We ran r²SCAN on Ni3Pt2 (R-3m) and found that its unscreened Drude ħω_p is 6.61 eV, its minimum unscreened ħω_p over polarizations is 4.72 eV, its plasmonic figure of merit −ε′/ε″ at 633 nm is 0.86, its solar absorptance α_s (opaque) is 25 %, its visible light transmission (VLT) through a 10 nm film is 20 % and its hyperbolic bandwidth is 0.00 eV.
When Mg₄Ir₇As₆ (Im3̄m) is calculated with r²SCAN, the unscreened Drude ħω_p is 2.77 eV and the energy of the lowest-lying plasmon is 21.36 eV.